Computed values

Compound & System & Functional & Remark & Result \\
\hline
β-Si$_3$N$_4$(0001) (NH$_2$: 6.0/nm², NH: 6.0/nm²) & reaction N-Zr(C5H5)(NH2)(NMe2)* + NH3 → N-Zr(C5H5)(NH2)2* + HNMe2 (co-reactant's ligand exchange; following N-H* + ZrCp(NMe2)3 → N-Zr(C5H5)(NMe2)2* + HNMe2 and then N-Zr(C5H5)(NMe2)2* + NH3 → N-Zr(C5H5)(NH2)(NMe2)* + HNMe2; the grafted Zr is bonded to one NH of the surface), calculated in a cell of 1.50 square nanometers & r2SCAN+rVV10 & - & TS partial charge on the reacting H atom (Hirshfeld partitioning) 0.05 e; slab HOMO energy vs. vacuum after reaction (any gas-phase product removed) -4.44 eV; slab LUMO energy relative to vacuum after the reaction step (any gaseous product removed) -1.12 eV; outward dipole moment change Δμ per cell after the reaction step, relative to the surface before it, excluding any gas-phase product 0.02 e Å \\
indium gallium oxide (amorphous, 1 In per 1 Ga) & O atom (bonded to 2 In and 1 Ga at 1.82 to 2.23 Å), defect-free, melt-quenched sample 7 & HSE06 on r2SCAN geometries & such values missed their lab check; a learned potential made the glass; the sign means little, as η is near 1 & C_Q (e²qQ/h) of ¹⁷O -5.44 MHz \\
CF2 adsorbed on α-quartz SiO2(0001) with 9.7 F per nm² & coverage 0.70 per nm², reacted: CF3 (with F from the surface, on Si) & HSE06-D3//r2SCAN+rVV10 & not checked against measurements; other products may be lower & reactive adsorption energy relative to the gas-phase molecule (negative = exothermic) -0.82 eV \\
S diffusion into the Si-terminated IrSi(011) surface & axes b < a < c, 1.3 S atoms/nm², from its most stable site up to 2.15 Å deep to that 2.15 to 4.3 Å deep & RPBE + harmonic transition-state theory on rescaled rev-vdW-DF2 geometries and vibrations & not checked against measurements; metastable, as a structure with a displaced host atom lies over 1 eV lower; a whole plane shifted sideways, so it may depend on the slab's size & log10 k (k in s⁻¹) at 200 °C -0.3; log10 k (k in s⁻¹) at 300 °C 2.1; log10 k (k in s⁻¹) at 400 °C 3.8 \\
zinc-blende gallium(III) arsenide & complex formed by a vacancy on the arsenic sublattice and a nitrogen-for-arsenic substitution, charge +3, atom: N with 4 Ga at 1.97 to 2.12 Å, part of the defect & HSE06 ΔSCF on r2SCAN geometries & such values missed their lab check; one k-point can split like atoms by about 0.3 eV & N 1s XPS chemical shift vs. N on the As site (q = 0) 0.76 eV \\
bare Al(111) & ordered monolayer of the sulfonic acid C6H6O3S (R-SO3H → RSO3* + ½ H2, R = phenyl), 3.63 molecules per nm², 1 per cell & BEEF-vdW on rev-vdW-DF2 geometries & not checked against measurements & work function Φ of the uncoated substrate 4.29 eV \\
elementary step CH$_3$OH* → CH$_2$OH* + H* on Cl-covered Mo(321) with 7.2 preadsorbed Cl atoms per nm² & 1.11 nm² of surface per periodic cell & harmonic transition-state theory on RPBE//rev-vdW-DF2 & - & log₁₀ of the forward rate constant k$_f$ (s⁻¹) at 200 °C -1.3; log₁₀ of the forward rate constant k$_f$ (s⁻¹) at 300 °C 1.2; log₁₀ of the forward rate constant k$_f$ (s⁻¹) at 400 °C 2.9; log10 of the reverse reaction rate per site in s⁻¹ at unit coverages and 300 °C 4.5; decadic logarithm of the reactive sticking coefficient at 300 °C in the absence of blocking by the layer -15.3 \\
reaction Ni(CH2CHCH2)(Cp)* → Ni(Cp)* + CH2CHCH2* on Al/Ni-terminated NiAl(110) precovered with 10.7 H per nm² & 0.94 nm² of surface per periodic cell & rev-vdW-DF2 & this method missed its lab check on clean surfaces' barriers; DFT didn't follow the whole path & activation barrier relative to the adsorbed reactant 0.88 eV; TS energy vs. gas-phase reactant 0.32 eV \\
diamond cubic silicon & complex formed by a tellurium substitutional and an antimony substitutional, spin magnetic moments of 1 and 0 μB in charge states +2 and +1, respectively & HSE06 & it has rearranged away from the named sites; the pair isn't bound at some charges; such energies were too low in their lab check & vertical emission energy for radiative electron capture at charge state +2 0.59 eV; vertical absorption energy for exciting a valence band electron to the defect at charge +2 0.55 eV \\
the reaction Rh(EtCp)(chd)* → Rh(chd)* + (EtCp)* on Rh(111) precovered with 5.7 NH per nm² & 1.57 nm² cell, chd: 1,3-cyclohexadiene & RPBE//rev-vdW-DF2 & the clean surface's value is doubtful; DFT didn't follow the whole path; it binds differently on the clean surface & transition-state destabilization relative to the clean surface, both energies referenced to the gas (positive = less stable) 1.90 eV \\
indium zinc oxide (amorphous, 5 In per 1 Zn) & nearest metal to an H on metal at interstitial H (charge -1) & LAK ΔSCF on r2SCAN geometries & not checked against measurements; a learned potential made the glass; some sites aren't minima in HSE06; some sites include a lasting rearrangement of the glass; most sites probably have a lower form & 1σ of the In 3d CLS (N = 25 sites with In as that atom) 0.30 eV \\
hydroxylated α-Al2O3(0001), with 15.3 bridging OH per nm² & band of the Al-O stretch of OH bonded to two Al (2 modes per cell) at the reacting site after the step O-H* + Si(nPr)Cl3 → O-Si(nPr)Cl2* + HCl, 1.4 nm² cell & PBEsol & the product may have lower forms & average length of the bonds undergoing the stretching vibration 1.813 angstrom \\